Computed values

Q: What does RPA@PBEsol give for Mn2AlZn (P4/mmm, #123) (remark: doubtful: it includes the strain energy of another functional's geometry)?
A: The alloy formation enthalpy from the P4/mmm parent compounds MnAl and MnZn is -3.407 meV atom⁻¹.

Q: What does SOGGA give for Mn4Al3Zn (I4/mmm, #139) (remark: doubtful: it includes the strain energy of another functional's geometry)?
A: The alloy formation enthalpy from the P4/mmm parent compounds MnAl and MnZn is -7.991 meV atom⁻¹.